{"compound": "hexagonal La2O3", "system": "zirconium incorporated on the lanthanum sublattice complexed with an oxygen vacancy, energetically preferred configuration in each charge state", "method": "HSE06", "remark": "the supercell may bias an open shell's anisotropy; a charge isn't stable at this strain; not checked against measurements", "defect level E(+3/+2) − E_v, (001) biaxial strain of +2% [eV]": 4.041}
{"compound": "HfZrO4", "space_group": "Pc", "system": "nitrogen incorporated on the oxygen sublattice complexed with scandium incorporated on the hafnium sublattice, ordered alloy, lowest-energy configuration for each charge state", "method": "HSE06", "remark": "the supercell may bias an open shell's anisotropy; its two charges lie on unlike sites or axes; a charge isn't stable at this strain; not checked against measurements", "defect level E(+1/0) − E_v, (001) biaxial strain of +2% [eV]": 2.085}